Task: estimate the DFT-r2SCAN result for migration of the oxygen interstitial in tetragonal Ti$_2$N (dititanium nitride) (space group P4$_2$/mnm) (at the highest saddle for diffusion in three dimensions, O next to 6 Ti, host N displaced off the lattice sites).
Answer: lowest of the three local vibrational mode energies of O (host atoms fixed) 37 meV, O LVM energy (middle of 3 modes, fixed host) 41 meV and energy of the highest of the three local vibrational modes of O in a frozen host lattice 76 meV

Task: estimate the DFT-r2SCAN result for migration of the oxygen interstitial in cubic RhAl (rhodium aluminide) (space group Pm$\bar{3}$m) (at the top of the highest barrier on the 3D diffusion pathway, 3 Al and 2 Rh neighboring O).
Answer: lower local-mode energy ħω_⊥ of oxygen transverse to the path (frozen host) 57 meV and energy ħω of the higher of the two O modes transverse to the diffusion path (frozen lattice) 84 meV

Q: What does DFT-r2SCAN give for O$_{\mathrm{i}}$ in trigonal Ta$_2$N (ditantalum nitride) (space group P$\bar{3}$1m) (energetically preferred site, O with 6 Ta and 2 N neighbors)?
A: The lowest of the three local vibrational mode energies of O (host atoms fixed) is 48 meV, the O LVM energy (middle of 3 modes, fixed host) is 48 meV and the energy of the highest of the three local vibrational modes of O in a frozen host lattice is 62 meV.

Task: estimate the DFT-r2SCAN result for O$_{\mathrm{i}}$ in cubic HfN (hafnium nitride) (space group Fm$\bar{3}$m) (energetically preferred site, O with 4 Hf and 4 N neighbors).
Answer: lowest of the three local vibrational mode energies of O (host atoms fixed) 88 meV, O LVM energy (middle of 3 modes, fixed host) 88 meV and energy of the highest of the three local vibrational modes of O in a frozen host lattice 88 meV

Q: What does DFT-r2SCAN give for O bound to the Al vacancy in cubic NiAl (nickel monoaluminide) (space group Pm$\bar{3}$m) (4 Al and 1 Ni neighbouring O, after migration of one Ni from its own sublattice to that of Al)?
A: The lowest of the three local vibrational mode energies of O (host atoms fixed) is 39 meV, the O LVM energy (middle of 3 modes, fixed host) is 44 meV and the energy of the highest of the three local vibrational modes of O in a frozen host lattice is 51 meV.

Task: estimate the DFT-r2SCAN result for migration of the oxygen interstitial in cubic Al$_3$Sc (scandium trialuminide) (space group Pm$\bar{3}$m) (at the top of the highest barrier on the 3D diffusion pathway, 3 Al and 2 Sc neighboring O).
Answer: lower local-mode energy ħω_⊥ of oxygen transverse to the path (frozen host) 53 meV and energy ħω of the higher of the two O modes transverse to the diffusion path (frozen lattice) 55 meV

Task: estimate the DFT-r2SCAN result for O$_{\mathrm{i}}$ in tetragonal TiAl$_3$ (titanium trialuminide) (space group I4/mmm) (additional low-energy O_i geometry, neighbours Al ×3 and Ti ×1, nearest pristine-lattice Al site at 1.61 Å).
Answer: lowest of the three local vibrational mode energies of O (host atoms fixed) 50 meV, O LVM energy (middle of 3 modes, fixed host) 61 meV and energy of the highest of the three local vibrational modes of O in a frozen host lattice 68 meV

Task: estimate the DFT-r2SCAN result for O trapped at a vacancy in Au (space group Fm-3m) (O next to 3 Au).
Answer: lowest of the three local vibrational mode energies of O (host atoms fixed) 34 meV, O LVM energy (middle of 3 modes, fixed host) 38 meV and energy of the highest of the three local vibrational modes of O in a frozen host lattice 38 meV

Q: What does DFT-r2SCAN give for migration of the oxygen interstitial in tetragonal NbAl$_3$ (niobium trialuminide) (space group I4/mmm) (at the top of the highest barrier on the 3D diffusion pathway, 3 Al and 2 Nb neighboring O)?
A: The lower local-mode energy ħω_⊥ of oxygen transverse to the path (frozen host) is 74 meV and the energy ħω of the higher of the two O modes transverse to the diffusion path (frozen lattice) is 74 meV.

Q: What does DFT-r2SCAN give for interstitial O in Mo3Si (space group Pm-3n) (most stable site, O next to 1 Si and 3 Mo)?
A: The lowest of the three local vibrational mode energies of O (host atoms fixed) is 57 meV, the O LVM energy (middle of 3 modes, fixed host) is 74 meV and the energy of the highest of the three local vibrational modes of O in a frozen host lattice is 89 meV.

Task: estimate the DFT-r2SCAN result for migration of the oxygen interstitial in hexagonal TaN (tantalum nitride) (space group P$\bar{6}$m2) (highest saddle point on the [001] migration path, O adjacent to 3 N and 6 Ta).
Answer: lower local-mode energy ħω_⊥ of oxygen transverse to the path (frozen host) 94 meV and energy ħω of the higher of the two O modes transverse to the diffusion path (frozen lattice) 94 meV

Task: estimate the RPBE result for O migration by the interstitial mechanism in Co (space group P63/mmc) (ferromagnetic, at the highest saddle for diffusion in three dimensions, O next to 4 Co).
Answer: lower local-mode energy ħω_⊥ of oxygen transverse to the path (frozen host) 68 meV and energy ħω of the higher of the two O modes transverse to the diffusion path (frozen lattice) 75 meV

Q: What does DFT-r2SCAN give for migration of the oxygen interstitial in cubic Cu (copper) (space group Fm$\bar{3}$m) (rate-limiting transition state for 3D diffusion, O adjacent to 4 Cu)?
A: The lower local-mode energy ħω_⊥ of oxygen transverse to the path (frozen host) is 68 meV and the energy ħω of the higher of the two O modes transverse to the diffusion path (frozen lattice) is 68 meV.

Task: estimate the DFT-r2SCAN result for O migration by the interstitial mechanism in TiB2 (space group P6/mmm) (at the highest saddle for diffusion in three dimensions, O next to 2 B).
Answer: lower local-mode energy ħω_⊥ of oxygen transverse to the path (frozen host) 65 meV and energy ħω of the higher of the two O modes transverse to the diffusion path (frozen lattice) 141 meV

Q: What does DFT-r2SCAN give for O at a vacancy trap site in hexagonal Ru (ruthenium) (space group P6$_3$/mmc) (O coordinated by 3 Ru)?
A: The lowest of the three local vibrational mode energies of O (host atoms fixed) is 56 meV, the O LVM energy (middle of 3 modes, fixed host) is 56 meV and the energy of the highest of the three local vibrational modes of O in a frozen host lattice is 61 meV.

Task: estimate the DFT-r2SCAN result for migration of the oxygen interstitial in hexagonal Os (osmium) (space group P6$_3$/mmc) (O at the maximum of the energy profile for [001] diffusion, neighboring 3 Os).
Answer: lower local-mode energy ħω_⊥ of oxygen transverse to the path (frozen host) 104 meV and energy ħω of the higher of the two O modes transverse to the diffusion path (frozen lattice) 104 meV

Task: estimate the DFT-r2SCAN result for migration of the oxygen interstitial in cubic AuAl$_2$ (purple plague) (space group Fm$\bar{3}$m) (rate-limiting transition state for 3D diffusion, O adjacent to 3 Al).
Answer: lower local-mode energy ħω_⊥ of oxygen transverse to the path (frozen host) 38 meV and energy ħω of the higher of the two O modes transverse to the diffusion path (frozen lattice) 75 meV

Task: estimate the DFT-r2SCAN result for O$_{\mathrm{i}}$ in hexagonal Ti (titanium) (space group P6$_3$/mmc) (most favorable position, O 6-fold coordinated by Ti).
Answer: lowest of the three local vibrational mode energies of O (host atoms fixed) 57 meV, O LVM energy (middle of 3 modes, fixed host) 57 meV and energy of the highest of the three local vibrational modes of O in a frozen host lattice 58 meV

Task: estimate the DFT-r2SCAN result for O trapped at a vacancy of Pt in PtAl2 (space group Fm-3m) (O next to 3 Al).
Answer: lowest of the three local vibrational mode energies of O (host atoms fixed) 31 meV, O LVM energy (middle of 3 modes, fixed host) 50 meV and energy of the highest of the three local vibrational modes of O in a frozen host lattice 53 meV

Task: estimate the DFT-r2SCAN result for interstitial O in W (space group Pm-3n) (most stable site, O next to 5 W).
Answer: lowest of the three local vibrational mode energies of O (host atoms fixed) 61 meV, O LVM energy (middle of 3 modes, fixed host) 80 meV and energy of the highest of the three local vibrational modes of O in a frozen host lattice 80 meV

Q: What does DFT-r2SCAN give for O$_{\mathrm{i}}$ in cubic Pd (palladium) (space group Fm$\bar{3}$m) (most favorable position, O 4-fold coordinated by Pd) (remark: run without spin, though r2SCAN would give the crystal moments)?
A: The lowest of the three local vibrational mode energies of O (host atoms fixed) is 63 meV, the O LVM energy (middle of 3 modes, fixed host) is 63 meV and the energy of the highest of the three local vibrational modes of O in a frozen host lattice is 63 meV.

Task: estimate the DFT-r2SCAN result for O bound to the Si vacancy in orthorhombic Ni$_2$Si (dinickel silicide) (space group Pnma) (1 Si and 4 Ni around the oxygen atom).
Answer: lowest of the three local vibrational mode energies of O (host atoms fixed) 44 meV, O LVM energy (middle of 3 modes, fixed host) 57 meV and energy of the highest of the three local vibrational modes of O in a frozen host lattice 72 meV

Q: What does DFT-r2SCAN give for O bound to the Ti vacancy in tetragonal TiAl (titanium aluminide) (space group P4/mmm) (2 Al and 3 Ti around the oxygen atom) (remark: run without spin, though r2SCAN would give the crystal moments)?
A: The lowest of the three local vibrational mode energies of O (host atoms fixed) is 34 meV, the O LVM energy (middle of 3 modes, fixed host) is 44 meV and the energy of the highest of the three local vibrational modes of O in a frozen host lattice is 61 meV.

Q: What does DFT-r2SCAN give for O bound to the Si vacancy in orthorhombic IrSi (iridium monosilicide) (space group Pnma) (2 Si and 1 Ir around the oxygen atom)?
A: The lowest of the three local vibrational mode energies of O (host atoms fixed) is 45 meV, the O LVM energy (middle of 3 modes, fixed host) is 46 meV and the energy of the highest of the three local vibrational modes of O in a frozen host lattice is 53 meV.